{"formula": "ZnTe (zinc telluride)", "case": "substitutional As impurity at the Zn site, charge +1, no free-carrier scattering, 1e20 defects/cm³", "xc": "PBEsol (partly with r²SCAN force constants) + T-matrix and Boltzmann transport", "remark": "the same calculation in r2SCAN missed its lab check on dopants that give free carriers; from a small supercell, whose images affect the defect strongly", "average defect scattering rate of 0.5 THz phonons from mass contrast alone [ns⁻¹]": 0.00059, "average defect scattering rate of 1 THz phonons from mass contrast alone [ns⁻¹]": 0.020, "average defect scattering rate of 1.5 THz phonons from mass contrast alone [ns⁻¹]": 0.37, "average defect scattering rate of 2 THz phonons from mass contrast alone [ns⁻¹]": 0.39}
{"formula": "cubic In2O3", "case": "substitutional Ni impurity at the In site, S6-symmetric In site, charge -1, 2 unpaired electrons, no free-carrier scattering, 1e20 defects/cm³", "xc": "PBEsol (partly with r²SCAN force constants) + T-matrix and Boltzmann transport", "remark": "the same calculation in r2SCAN missed its lab check on dopants that give free carriers; leaves out scattering by the defect's spin or reorientation", "average defect scattering rate of 0.5 THz phonons from mass contrast alone [ns⁻¹]": 0.0040, "average defect scattering rate of 1 THz phonons from mass contrast alone [ns⁻¹]": 0.062, "average defect scattering rate of 1.5 THz phonons from mass contrast alone [ns⁻¹]": 0.32, "average defect scattering rate of 2 THz phonons from mass contrast alone [ns⁻¹]": 1.1, "average defect scattering rate of 3 THz phonons from mass contrast alone [ns⁻¹]": 10, "average defect scattering rate of 4 THz phonons from mass contrast alone [ns⁻¹]": 23}
{"formula": "zinc-blende ZnSe", "sg": "F-43m", "case": "Al on Zn's site, charge +1, no free-carrier scattering, 1e20 defects/cm³", "xc": "r²SCAN + T-matrix and Boltzmann transport", "remark": "this method missed its lab check on dopants that give free carriers", "average defect scattering rate of 0.5 THz phonons from mass contrast alone [ns⁻¹]": 0.0061, "average defect scattering rate of 1 THz phonons from mass contrast alone [ns⁻¹]": 0.12, "average defect scattering rate of 1.5 THz phonons from mass contrast alone [ns⁻¹]": 0.94, "average defect scattering rate of 2 THz phonons from mass contrast alone [ns⁻¹]": 6.2, "average defect scattering rate of 3 THz phonons from mass contrast alone [ns⁻¹]": 41}
{"formula": "β-Si3N4", "case": "substitutional S impurity at the N site, 2c (on the threefold axis) N site, charge -1, no free-carrier scattering, 1e20 defects/cm³", "xc": "HSE06 (partly with r²SCAN force constants) + T-matrix and Boltzmann transport", "remark": "the same calculation in r2SCAN missed its lab check on dopants that give free carriers; this method makes the pure crystal's conductivity far too high", "average defect scattering rate of 2 THz phonons from mass contrast alone [ns⁻¹]": 0.055, "average defect scattering rate of 3 THz phonons from mass contrast alone [ns⁻¹]": 0.40, "average defect scattering rate of 4 THz phonons from mass contrast alone [ns⁻¹]": 0.91, "average defect scattering rate of 6 THz phonons from mass contrast alone [ns⁻¹]": 11, "average defect scattering rate of 8 THz phonons from mass contrast alone [ns⁻¹]": 44, "average defect scattering rate of 12 THz phonons from mass contrast alone [ns⁻¹]": 26}
{"formula": "β-Ga2O3", "case": "substitutional S impurity at the O site, threefold (two octahedral Ga neighbors) O site, charge +2, S relaxed off the site, no free-carrier scattering, 1e20 defects/cm³", "xc": "PBEsol (partly with r²SCAN force constants) + T-matrix and Boltzmann transport", "remark": "the same calculation in r2SCAN missed its lab check on dopants that give free carriers", "average defect scattering rate of 1.5 THz phonons from mass contrast alone [ns⁻¹]": 0.024, "average defect scattering rate of 2 THz phonons from mass contrast alone [ns⁻¹]": 0.090, "average defect scattering rate of 3 THz phonons from mass contrast alone [ns⁻¹]": 0.36, "average defect scattering rate of 4 THz phonons from mass contrast alone [ns⁻¹]": 4.3, "average defect scattering rate of 6 THz phonons from mass contrast alone [ns⁻¹]": 14}
{"formula": "wurtzite AlN", "sg": "P63mc", "case": "Si on N's site, charge +1, 2 unpaired electrons, no free-carrier scattering, 1e20 defects/cm³", "xc": "r²SCAN + T-matrix and Boltzmann transport", "remark": "this method missed its lab check on dopants that give free carriers; leaves out scattering by the defect's spin or reorientation", "average defect scattering rate of 2 THz phonons from mass contrast alone [ns⁻¹]": 0.031, "average defect scattering rate of 3 THz phonons from mass contrast alone [ns⁻¹]": 0.17, "average defect scattering rate of 4 THz phonons from mass contrast alone [ns⁻¹]": 0.58, "average defect scattering rate of 6 THz phonons from mass contrast alone [ns⁻¹]": 4.3, "average defect scattering rate of 8 THz phonons from mass contrast alone [ns⁻¹]": 15, "average defect scattering rate of 12 THz phonons from mass contrast alone [ns⁻¹]": 8.7}
{"formula": "GaP (gallium phosphide)", "case": "substitutional Ru impurity at the Ga site, charge +1, no free-carrier scattering, 1e20 defects/cm³", "xc": "r²SCAN + T-matrix and Boltzmann transport", "remark": "this method missed its lab check on dopants that give free carriers", "average defect scattering rate of 0.5 THz phonons from mass contrast alone [ns⁻¹]": 0.0019, "average defect scattering rate of 1 THz phonons from mass contrast alone [ns⁻¹]": 0.036, "average defect scattering rate of 1.5 THz phonons from mass contrast alone [ns⁻¹]": 0.26, "average defect scattering rate of 2 THz phonons from mass contrast alone [ns⁻¹]": 1.6, "average defect scattering rate of 3 THz phonons from mass contrast alone [ns⁻¹]": 18}
{"formula": "zinc-blende InAs", "sg": "F-43m", "case": "Mo on In's site, charge +1, 2 unpaired electrons, no free-carrier scattering, 1e20 defects/cm³", "xc": "r²SCAN + T-matrix and Boltzmann transport", "remark": "this method missed its lab check on dopants that give free carriers; leaves out scattering by the defect's spin or reorientation; the host's gap nearly or wholly closes in this functional", "average defect scattering rate of 0.5 THz phonons from mass contrast alone [ns⁻¹]": 0.0017, "average defect scattering rate of 1 THz phonons from mass contrast alone [ns⁻¹]": 0.049, "average defect scattering rate of 1.5 THz phonons from mass contrast alone [ns⁻¹]": 0.98, "average defect scattering rate of 2 THz phonons from mass contrast alone [ns⁻¹]": 1.6}
{"formula": "ZnInGaO4 (zinc indium gallium oxide)", "sg": "R3m", "case": "substitutional Au impurity at the In site, ordered model, charge +2, no free-carrier scattering, 1e20 defects/cm³", "xc": "PBEsol (partly with r²SCAN force constants) + T-matrix and Boltzmann transport", "remark": "the same calculation in r2SCAN missed its lab check on dopants that give free carriers; the change in the bonds probably reaches beyond the atoms calculated; the real, disordered material conducts heat much less well", "average defect scattering rate of 2 THz phonons from mass contrast alone [ns⁻¹]": 20}
{"formula": "3C-SiC", "sg": "F-43m", "case": "Cu on C's site, neutral, 3 unpaired electrons, 1e20 defects/cm³", "xc": "PBEsol (partly with r²SCAN force constants) + T-matrix and Boltzmann transport", "remark": "the same calculation in r2SCAN missed its lab check; leaves out scattering by the defect's spin or reorientation; from a small supercell, whose images affect the defect strongly", "average defect scattering rate of 2 THz phonons from mass contrast alone [ns⁻¹]": 0.29, "average defect scattering rate of 3 THz phonons from mass contrast alone [ns⁻¹]": 1.9, "average defect scattering rate of 4 THz phonons from mass contrast alone [ns⁻¹]": 9.0, "average defect scattering rate of 6 THz phonons from mass contrast alone [ns⁻¹]": 140, "average defect scattering rate of 8 THz phonons from mass contrast alone [ns⁻¹]": 95, "average defect scattering rate of 12 THz phonons from mass contrast alone [ns⁻¹]": 57}